[DFT-HSE06] amorphous arsenic-antimony-tellurium-selenium (27 at.% As, 6 at.% Sb, 54.9 at.% Te and 12.1 at.% Se) (remark: a learned potential made the glass): calculated Eg (without band tails) = 1.37 eV